[vdW-DF2] monoclinic Ge2I6Mg (C2/m): computed smallest direct gap = 2.434 eV
[DFT-PBEsol] IrRhCuSi (F-43m), Li substituting for Cu, 1 in 8: substitution energy = -1.39 eV
[DFT-r2SCAN] orthorhombic intermetallic NpAl4 (Imma) (remark: not the ground state): formation energy = -0.29 eV/atom
[DFT-HSE06] orthorhombic gadolinium telluride (Gd2Te3) (Pnma), (001) surface plane, 11.6 Å thick film: largest spin moment on one atom = 6.913 μB